First-principles data

At the DD-RSH-CAM with spin-orbit coupling level, BeTe (beryllium telluride) in P63mc, No. 186 shows a calculated bandgap of 2.82 eV. Experimentally, BeTe (F-43m) has a band gap of 2.8 eV (indirect).